MS1 run on NbPd₁₂Al₃ (P4/mmm) (remark: doubtful: it includes the strain energy of another functional's geometry) finished: E_form = -0.67 eV per atom
PBEsol run on Ga₃Al₂P₄Sb (Cm) finished: E_form = -0.38 eV per atom
PBEsol run on CaPtAl (P-62m) finished: E_form = -0.89 eV per atom
HSE06 run on stillwellite-type PbBPO₅ finished: E_form = -2.24 eV per atom
HSE06 run on Ca2GdYLi4Pb4 (C2/m) finished: E_form = -0.59 eV per atom
PBEsol run on Au₂Ag₃ (Fdd2) finished: E_form = 0.00 eV per atom
HSE06 run on Au₂SnBi (Pmmn) (remark: doubtful: it includes the strain energy of another functional's geometry) finished: E_form = -0.08 eV per atom
PBEsol run on Ba₄Co₄SiGe₃ (I4mm) finished: E_form = -0.44 eV per atom
HSE06 run on Cs₄SnPb₃Br₁₂ (I4/m) finished: E_form = -1.43 eV per atom
HSE06 run on FePd8Ni2 (C2/m) (remark: doubtful: it includes the strain energy of another functional's geometry) finished: E_form = -0.28 eV per atom
MACE-MPA-0 (machine-learned potential) run on HfNi₄P₂ (P4₂/mnm) finished: E_form = -0.78 eV per atom
r2SCAN run on Cs₂Rb₂K₄PdPt₃Te₈ (P1) finished: E_form = -0.95 eV per atom
PBEsol run on Zr3PtRhPdAlIn2 (Pm) finished: E_form = -0.81 eV per atom
HSE06 run on Cr₄AgZnSe₈ (F-43m) (remark: doubtful: it includes the strain energy of another functional's geometry) finished: E_form = -0.77 eV per atom
r2SCAN run on HfTa₄N₄ (I4/m) finished: E_form = -1.16 eV per atom
PBEsol run on K₂NaLiAg₄I₈ (P222) finished: E_form = -0.88 eV per atom
r2SCAN run on Pt₂InGa₃ (Pn-3m) finished: E_form = -0.58 eV per atom
r2SCAN run on Lu₂Zr₂O₇ (C2/m) finished: E_form = -3.69 eV per atom
PBEsol run on BaPtGa (P4/nmm) finished: E_form = -0.72 eV per atom
HSE06 run on RhCo₄ (P-6m2) (remark: doubtful: it includes the strain energy of another functional's geometry) finished: E_form = -0.06 eV per atom
LDA run on Hf₄SiC₂ (Cmcm) (remark: doubtful: it includes the strain energy of another functional's geometry) finished: E_form = -0.89 eV per atom
BEEF-vdW run on Zr₂Nb₂Pd (I4/mmm) (remark: doubtful: it includes the strain energy of another functional's geometry) finished: E_form = -0.29 eV per atom
MACE-MPA-0 (machine-learned potential) run on HfCoGe (Pnma) finished: E_form = -0.69 eV per atom
r2SCAN run on Ti₄Al₅ (I4/mmm) finished: E_form = -0.40 eV per atom
optPBE-vdW run on Hg₂Zn₈S₂Te₅Se₃ (C2) finished: E_form = -0.50 eV per atom
rev-vdW-DF2 run on ScInAlN3 (C2/c) (remark: doubtful: it includes the strain energy of another functional's geometry) finished: E_form = -1.00 eV per atom
OFR2 run on MgHf₂Zr (P4mm) (remark: doubtful: it includes the strain energy of another functional's geometry) finished: E_form = 0.02 eV per atom
r2SCAN+SOC run on Ga₄AlP₃As₂ (R3m) (remark: doubtful: it includes the strain energy of another functional's geometry) finished: E_form = -0.53 eV per atom
PET-OMat-S (machine-learned potential) run on NbRuRhAl (P4mm) finished: E_form = -0.61 eV per atom
PBEsol run on ScCo₂Mg (Cmcm) finished: E_form = -0.06 eV per atom
r2SCAN+SOC run on MgScAu₂Si₂ (P-6m2) finished: E_form = -0.65 eV per atom
LAK run on Cd₃S₂Te (C2/c) (remark: doubtful: it includes the strain energy of another functional's geometry) finished: E_form = -0.61 eV per atom